Calculations on an In atom (bonded to 6 O; 3.14 Å from the defect) at an O vacancy holding one H (charge +1; as H on metal; the missing O was bonded to 2 In and 2 Zn; nearest metals Zn at 1.8 Å, In at 2.0 Å, In at 2.5 Å, Zn at 2.7 Å and In at 3.5 Å) in amorphous indium gallium zinc oxide with an atomic ratio of In:Ga:Zn = 2:1:3 with HSE06 on r2SCAN geometries (remark: such values missed their lab check, which had only other elements; a learned potential made the glass; the sign means little, as η is near 1) yield a quadrupole coupling C_Q of ¹¹⁵In of -125 MHz.

Calculations on a free-standing (111) nanofilm (thickness 3.11 nm) of Ir (iridium) in Fm$\bar{3}$m (14-atomic-layer slab, ordered N adsorption on the top side at a coverage of 7.8 × 10¹⁴ atoms/cm²) with PBEsol on rescaled r2SCAN geometries (remark: not checked against measurements) yield an adsorption energy per N atom (against ½ N2, negative if bound, without zero-point energy) of 0.02 eV.

With HSE06-D3(BJ)//r2SCAN+rVV10, we obtain for the reaction Cu* + 2 Cl* + CH3SH(g) → Cu vacancy + CuCl(SCH3)(g) + HCl(g) at a top Cu atom (originally bonded to 4 Cl) on CuCl2(001) (1.67 nm² cell) (remark: r2SCAN+rVV10 missed its lab check on which materials etch; a lower magnetic state may exist; its electronic state is in doubt) an overall reaction energy per atom removed of 3.55 eV.

With optB88-vdW//rev-vdW-DF2, we obtain for Ru(EtCp) adsorbed on Al/Ru-terminated RuAl(110) (remark: the same calculation in rev-vdW-DF2 missed its lab check) a formation energy (against Ru(s), CH4(g) and H2(g)) of 5.73 eV.

Calculations on the wet-etch step in which HF$_2$⁻(aq) breaks the Si-Si bond of SiH$_2$(OH)-Si(SiH$_3$)$_2$GeH$_3$ (cluster model of SiGe) (explicit solvation by 3 further H2O, 1 mol dm⁻³ etchant, by an associative mechanism) with PBE0-D3(BJ)/SMD//B3LYP-D4 (remark: this method missed its lab check; the change with temperature is unreliable; rough, as its top isn't a saddle) yield a log10 of the Eyring rate per bond in s⁻¹ (80 °C, 1 mol/L of etchant) of 2.5.

Calculations on the gas-phase ion-pair formation e⁻ + Y(NH2)(OiPr)2 → Y(OiPr)2⁺ + NH2⁻ + e⁻ with PBE0-D3(BJ)//ωB97X-D3(BJ) (remark: not checked against measurements) yield a thermochemical threshold energy at 0 K of 8.64 eV.

Calculations on Zr substituting for Al at the (112)[1-10] symmetric tilt grain boundary in θ-CuAl2 (one solute atom per 0.83 nm²) with DFT-r2SCAN (remark: not checked against measurements) yield a segregation energy from a substitutional site in bulk CuAl2 (negative if bound) (most stable site) of -0.30 eV.

Calculations on a pair of substitutional silicon (replacing ruthenium) and interstitial nitrogen atoms in Ru (ruthenium) in P6$_3$/mmc (96-site supercell, pair distance 1.70 Å, no shared host neighbors, N coordinated to 4 Ru) with DFT-r2SCAN yield a shortest N-Ru distance of 1.93 Å.